{"compound": "free-standing slab model of the (011) surface of polar orthorhombic Pmn2_1 HfO2 containing 5 cation layers", "system": "bare slab, face polarity assigned from the unrelaxed cut, indices in the 3.4 × 5.1 × 3.8 Å basis", "method": "PBEsol on r²SCAN+rVV10 geometries", "remark": "not checked against measurements", "energy of the parent bulk crystal relative to the bulk monoclinic (P21/c) phase [meV per cation]": 115.1}
{"compound": "free-standing (011) slab of polar orthorhombic (Pca21) ZrO2 with 8 cation layers", "system": "P ∥ c, 4 H2O(ads) per face, 38 Å² cell", "method": "r²SCAN+rVV10", "remark": "not checked against measurements", "energy of the parent bulk crystal relative to the bulk monoclinic (P21/c) phase [meV per cation]": 34.8}
{"compound": "freestanding (001)-oriented tetragonal Hf0.5Zr0.5O2 (P42/nmc) thin film with a thickness of 2 cation layers", "system": "Miller indices refer to a 3.6 × 3.6 × 5.2 Å cell, alternating Hf and Zr planes, clean surfaces, symmetry-constrained", "method": "r²SCAN+rVV10", "remark": "not checked against measurements", "energy of the parent bulk crystal relative to the bulk monoclinic (P21/c) phase [meV per cation]": 94.5}